crystal  case  method  In-P distance (bond to the leaving group) [Å]
second intermediate along the aqueous Br₂ oxidation pathway of the In-P bond in In(OH)₂(H₂O)-PH₂, a model cluster for InP  3 further explicit waters, etchant at 1 mol/L, multistep oxidation; at this point: with the bond whole and no new group other than water on the metal after the oxidant has split  B3LYP-D4/C-PCM  2.867